At the r2SCAN+rVV10 level, the band of the O-H stretch of OH bonded to Hf (one mode per cell) at the reacting site after the step Hf-O-H* + Hf(NMe2)4 → Hf-O-Hf(NMe2)3* + HNMe2 (earlier: HfCl4 binds at O-H and loses Cl as HCl, then H2O replaces the grafted group's Cl with OH, releasing HCl (three times)) on α-cristobalite SiO2(101) with 4.9 single silanols per nm² (1.6 nm² cell) (remark: such values missed their lab check in r2SCAN+rVV10; the product may have lower forms) shows a band position (harmonic approximation) of 3863 cm⁻¹, a Morse estimate of the anharmonic vibrational wave number of 3677 cm⁻¹ and a harmonic freq. (deuterated, H → D) of 2814 cm⁻¹.